DFT results

With r²SCAN+rVV10, we obtain for orthorhombic LaNiSn2 (space group Cmcm, #63) a net spin moment of 0.00 μB/atom.

With DFT-PBEsol, we obtain for orthorhombic Hf3SiC (space group Cmcm, #63) a modulus of rigidity of 103 GPa and a tensile modulus of 257 GPa.

Calculations on CaF2-type cobalt disilicide(111) surface (no spin) with DFT-r2SCAN yield a workfunction of 5.24 eV. In the lab, CoSi2 (Fm-3m) shows a work function of 4.4 eV (approximate mid-value of reported values).

Calculations on CsTaN2 (space group I-42d) with DFT-r2SCAN yield a net spin moment of 0.00 μB/atom.

Calculations on interstitial H in orthorhombic LaGaO3 (space group Pnma) with r²SCAN, against HSE06's band edges yield a depth of the donor charge transition level from the CBM of 1.20 eV, a depth of the deepest CTL from the closest band edge of 1.20 eV, an E_A − E_V of 4.21 eV and a formation energy of interstitial H⁺ with the Fermi level at the valence band maximum of -1.34 eV.

With DFT-r2SCAN, we obtain for Rh7Bi4S4 (space group C2/m) a ΔE_f of -0.40 eV per atom.

Calculations on a neutral S vacancy in RbBaTaS4 (space group Pnma) with DFT-r2SCAN yield a total magnetic moment change ΔM upon vacancy formation of 0.00 Bohr magnetons.

Calculations on orthorhombic RbZnScSe3 (space group Cmcm, #63) with DFT-HSE06 yield a calculated min. direct gap of 2.68 eV and a calculated band gap with SOC of 2.52 eV.

With DFT-HSE06, we obtain for tetragonal AgZnGaS3 (space group I-42d, #122) (elements: metals) a minimum site-exchange energy of two unlike atoms of 0.16 eV.

With DFT-r2SCAN, we obtain for monoclinic Zr2Ta3Ge4(100) surface (space group P2_1/c, #14) a workfunction of 4.59 eV.

With HSE06 with spin-orbit coupling where it matters, averaged at 300 K, over all directions, we obtain for monoclinic Cu2HgSiTeS3 (space group Cm, #8) an average hole effective mass (HSE06) of 0.78 m0.

Calculations on TiNF (space group Pmmn) (temperature: 300, carriers: electrons, doping: 19) with r²SCAN's bands with HSE06's correction to the gap (without spin-orbit coupling) yield a calculated electronic band gap of the bands employed of 1.75 eV.

Calculations on orthorhombic BaIn2Te4 (space group Cccm, #66) with DFT-r2SCAN yield a modulus of rigidity of 13 GPa and a tensile modulus of 32 GPa.

Calculations on Ba3SbN (space group Pnma) with DFT-HSE06 yield a calculated min. direct gap of 0.59 eV and a calculated band gap with SOC of 0.56 eV.

With r²SCAN+rVV10, we obtain for orthorhombic CsCu5S3 a ΔE_f of -0.48 eV per atom.

With r²SCAN+rVV10, we obtain for Pd5Te7 (space group C2/m) a density of 8.27 g/cc, a ΔE vs. competing phases of 108 meV atom⁻¹, an E_coh of 3.57 eV per atom and a N(E_F) of 0.50 per eV per atom.

With DFT-r2SCAN, we obtain for orthorhombic CsMoN2(001) surface (space group Pbcm, #57) a surface energy per unit area of 0.66 J/m².

With DFT-r2SCAN, we obtain for a neutral Cu vacancy in CuGaOS (space group P21/c) a total magnetic moment change ΔM upon vacancy formation of 0.00 Bohr magnetons.

Calculations on hexagonal Dy2Co2I (space group P6_3/mmc, #194) with DFT-r2SCAN yield a bulk modulus B_0 of 61 GPa.

Calculations on chalcopyrite TlCuS2 with DFT-r2SCAN yield a modulus of rigidity of 23 GPa and a tensile modulus of 62 GPa.

Calculations on cubic Fe2CoSn (space group F-43m, #216) (double counting: fixed, kelvin: 600) with r²SCAN+DMFT at 600 K with a fixed double counting yield a proportion of states on the magnetic ions at the poorer edge of the DMFT band gap, defined as 0 if the gap is absent or set by a broad band of 0.00 %.

Calculations on tetragonal AgCd2AlTe4 (space group I-42m, #121) with r²SCAN+rVV10 yield a ΔE_f of -0.46 eV per atom.

With DFT-r2SCAN, we obtain for cubic PdAu7 (space group Fm-3m, #225) a net spin moment of 0.00 μB/atom.

Calculations on Ag16Hg7PdGe8S32 (space group P1) with DFT-r2SCAN yield a maximum atomic magnetic moment μ_max of 0.79 Bohr magnetons, a net magnetization of 0.00 T and a FM stabilisation energy against the most favourable competing order of -2 meV per magnetic atom.

With the study of a defect in HSE06 (with r²SCAN+rVV10's lattice and size correction), we obtain for H at an interstitial site (H_i) in orthorhombic K3InSb2 (space group Ibam, #72) a HSE06 defect formation energy of interstitial hydrogen in the +1 charge state (Fermi level at the VBM, H2 gas reservoir) of 0.48 eV.

With r²SCAN, for its lowest face, we obtain for orthorhombic GaTi6N4 (space group Cmcm, #63) a surface energy γ of 1.68 J/m² and an electron work function of 3.46 eV.

Calculations on In2(CN2)3 (space group R-3c) with derived from HSE06, and from the study of doping limits (r²SCAN, against HSE06's band edges) yield a doping-limit window width of 2.36 eV.

With r²SCAN+rVV10, we obtain for tetragonal Y5Ag2Bi(001) surface (space group I4/mcm, #140) a surface energy per unit area of 1.06 J/m².

With an optimally tuned hybrid with spin-orbit coupling, we obtain for chalcopyrite copper gallium sulfide a calculated band-gap energy of 2.33 eV. In the lab, it shows a band gap of 2.4 eV.

Calculations on orthorhombic K2TeSe2 (space group Cmc2_1, #36) with r²SCAN+rVV10 yield a density of 3.86 g/cc, a ΔE vs. competing phases of -47 meV atom⁻¹ and an E_coh of 2.93 eV per atom.

Calculations on hexagonal Zr2CBi (space group P6_3/mmc, #194) with a learned potential, on slabs that it relaxed and DFT didn't yield an average surface energy of the equilibrium crystal shape from slabs relaxed with a machine-learned potential rather than DFT of 1.57 J/m², a fractional contribution of the dominant facet family to the Wulff surface area, using MLFF-relaxed rather than DFT-relaxed slabs of 39 %, a Wulff shape flatness (MLIP-relaxed slabs, no DFT relaxation) of 1.234, an elongation of the Wulff polyhedron based on surface slabs relaxed by a machine-learned force field instead of DFT of 1 and an equilibrium morphology sphericity (slabs optimised by ML potential, not by DFT) of 0.94.

With r²SCAN+rVV10, we obtain for orthorhombic Y2ZnS4 (space group Pnma, #62) a net spin moment of 0.00 μB/atom.